DFT results

WTiO4 (Cm)
functional: r²SCAN
formation energy: -2.57 eV per atom

Sc₄O₃Se₂S (No. 5)
functional: GGA-PBE
density: 4.088 g/cm3
mean NN distance: 2.270 Å
lattice constant a: 10.20 Å
lattice constant b: 5.978 Å
unit cell dimension c: 6.475 Å
β angle of the conventional unit cell: 120.7 °